Computed values

With HSE06, we obtain for Ca on La's site next to Ca on La's site in rhombohedral LaAlO3 (space group R-3c) (remark: the host may rearrange around Ca_La–Ca_La(+1); a lower state of Ca_La–Ca_La(+1) may be missing; shallow levels aren't counted) a highest thermodynamically stable charge state of 1 e.
With r²SCAN, we obtain for Y3RuIr2In2Sn (space group Amm2) a magnitude of the Ir quadrupole coupling constant of 592 MHz and a highest NQR transition frequency for Ir of 300 MHz.
Calculations on Ca3Al2 (space group P42/mnm) with r²SCAN yield a ρλ along the worst axis of 83.9 ×10⁻¹⁶ Ω m².
Calculations on SrMnIrSi2 (space group I-4m2) with r²SCAN + SOC yield a MCA constant of 2.65 MJ/m³, a magnetocrystalline anisotropy energy of 1.5 meV per magnetic atom, an anisotropy field of 19 T, a magnetic hardness parameter κ of 5.15 and a BH_max limit of 25 kJ/m³.
Calculations on MnNi6Pt12 (space group R-3) with r²SCAN + SOC yield a MCA constant of 0.56 MJ/m³, a magnetocrystalline anisotropy energy of 0.13 meV per magnetic atom, an anisotropy field of 2.3 T, a magnetic hardness parameter κ of 1.40 and a BH_max limit of 71 kJ/m³.
With r²SCAN, we obtain for MgIrP (space group Pnma) a magnitude of the Ir quadrupole coupling constant of 282 MHz and a highest NQR transition frequency for Ir of 162 MHz.
With r²SCAN+rVV10, we obtain for CuCdAlTe3 (space group Cm) a Cu a-axis RMS displacement at 298 K of 0.141 Å, a square root of the b-axis mean-square displacement of Cu at 298 K of 0.130 Å, a square root of the c-axis mean-square displacement (MSD) of Cu at 298 K of 0.139 Å, a Cd a-axis RMS displacement at 298 K of 0.135 Å, a square root of the b-axis mean-square displacement of Cd at 298 K of 0.143 Å and a square root of the c-axis mean-square displacement (MSD) of Cd at 298 K of 0.135 Å.
With r²SCAN + SOC, we obtain for CrNi2Rh3 (space group Cmmm) a MCA constant of 1.27 MJ/m³ and a magnetocrystalline anisotropy energy of 0.20 meV per magnetic atom.
Calculations on SrLaCuSeS2 (space group Cmcm) with GW (G0W0 from r²SCAN) yield a calculated bandgap of 2.60 eV.
With r²SCAN+rVV10, we obtain for a tetragonal NbP(001)/orthorhombic PdSi(101) stack (remark: the work of separation and contact potential missed their lab checks) a work of separation per unit area of 2.33 J m⁻² and a contact potential difference of -0.29 eV.
Calculations on PbFCl-type EuBrF (space group P4/nmm) with r²SCAN + SOC yield an orbital moment μ_L of Eu for spins parallel to the c axis of -0.007 μB and an orbital magnetic moment of europium with spins along the a axis of -0.003 μB.
With r²SCAN with HSE06 band edges, we obtain for Fe substituting for Mg in Mg2InPN4 (space group Pmn21) (in equilibrium with the phases into which the crystal would decompose) an E_form at the VBM (q = +3) of -1.08 eV, an E_form at the VBM (q = +2) of -1.22 eV and an E_form at the VBM (q = 0) of 0.30 eV.
Calculations on NiCr3(SO4)6 (space group R3) (at 300 K) with r²SCAN+U yield a κ_lat of 1.6 W/(m·K), a κ_lat without phonon-isotope scattering of 1.6 W/(m·K), a lattice thermal conductivity including grain-boundary scattering (100 nm grains) of 1.4 W/(m·K), a phononic thermal diffusivity of 0.73 mm²/s and a specific-heat-weighted anharmonic phonon linewidth in percent of frequency of 2.5.
With HSE06 + SOC, we obtain for p-type transport in ordered InTe0.5Se0.5 (space group P-6m2) a largest ratio of power factor to scattering time at 900 K of 15 ×10¹⁰ W/(m K² s).
Calculations on La substituting for Hf adjacent to Al substituting for Si in hafnon (HfSiO4) with HSE06 (remark: Al_Si–La_Hf can rearrange into a lower defect; shallow levels aren't counted) yield a lowest charge at which the defect is stable of -2 e.
With r²SCAN + SOC, we obtain for KCuS (space group Pnma) an intrinsic a-axis thermopower at 900 K of -1140 μV K⁻¹, a S_b (undoped, 900 K) of -173 μV K⁻¹ and a thermopower S (undoped, c direction, 900 K) of -1128 μV K⁻¹.